DFT results

formula	system	theory	remark	base-10 logarithm of the forward reaction rate constant in s⁻¹ at 200 °C	base-10 logarithm of the forward reaction rate constant in s⁻¹ at 300 °C	base-10 logarithm of the forward reaction rate constant in s⁻¹ at 400 °C
SiCl4* dissociation into SiCl3* and Cl* on Si-terminated TaSi2(10-12) with 17.7 preadsorbed Ta atoms per nm²	1.53 nm² cell	harmonic transition-state theory on r2SCAN+rVV10//rev-vdW-DF2	the same calculation in rev-vdW-DF2 missed its lab check on clean surfaces' barriers; the surface itself rearranges; an adsorbed state may be short-lived; it may split as it lands; the layer has a lower arrangement that the search missed; the path may rise further; only an estimate, as no saddle converged; may be too fast, as any rise to the separated fragments isn't counted; further bonds break past the saddle	11.6	11.8	12.0